Computed values

formula, space group, case, method, relative change in the (0001) interplanar spacing [%]
CdGe2I6, "P-3m1, No. 164", +2% biaxial strain in the (0001) plane, rev-vdW-DF2, -1.475
Bi3TeSe2, "P-3m1, No. 164", -1.5% biaxial strain in the (0001) plane, PBE+D3(BJ), 1.760
Hg3Zn3S5Se, "P3m1, No. 156", -2% biaxial strain in the (0001) plane, PBEsol, 1.528
4H-ZnS, -, -1.5% biaxial strain in the (0001) plane, r2SCAN, 0.901
Fe3SnSi, R3m, +1% biaxial strain in the (0001) plane, PBE, -0.529
Cd3Hg3S5Se, "P3m1, No. 156", -2% biaxial strain in the (0001) plane, r2SCAN, 1.881
WMoN2, P-3m1, -1% biaxial strain in the (0001) plane, PBEsol, 0.642
Hf2Ti2CN3, "R3m, No. 160", -1% biaxial strain in the (0001) plane, PBE, 0.642
3R graphite (C), -, -1% biaxial strain in the (0001) plane, r2SCAN+rVV10, -0.247
TaNbC, "P3m1, No. 156", +0.75% biaxial strain in the (0001) plane, PBEsol, -0.418
Co2Ni3Si10, "R-3m, No. 166", +1.6% biaxial strain in the (0001) plane, PBEsol, -1.036
KCrSe2, "R-3m, No. 166", +0.5% biaxial strain in the (0001) plane, PBE, -0.336
InAlPSb, "R3m, No. 160", +4.5% biaxial strain in the (0001) plane, PBE, -2.249
Ag9InSnBi, "P3m1, No. 156", +1% biaxial strain in the (0001) plane, PBE, -1.150
Ti3NbN4, "R-3m, No. 166", +1.5% biaxial strain in the (0001) plane, PBEsol, -1.201
ScGaN2, "R-3m, No. 166", -1% biaxial strain in the (0001) plane, PBEsol, 0.487
GaBNP, P-6m2, -0.5% biaxial strain in the (0001) plane, PBE+D3(BJ), 0.134
CdCl2, "R-3m, No. 166", +3% biaxial strain in the (0001) plane, PBE+D3(BJ), -3.090
MoSeTe, "P-6m2, No. 187", -2.4% biaxial strain in the (0001) plane, rev-vdW-DF2, 1.217
SbVSe4, "P-6m2, No. 187", +2% biaxial strain in the (0001) plane, PBE+D3(BJ), -2.031
ZrSnSe4, "P-3m1, No. 164", +2.4% biaxial strain in the (0001) plane, PBE+D3(BJ), -1.792
Na3ClI2, "P-3m1, No. 164", -1.5% biaxial strain in the (0001) plane, PBE, 1.280
Hf2Zr5N7, R-3m, -1.5% biaxial strain in the (0001) plane, PBE, 1.293
TiSn3S3Se5, "P3m1, No. 156", -0.5% biaxial strain in the (0001) plane, PBE+D3(BJ), 0.405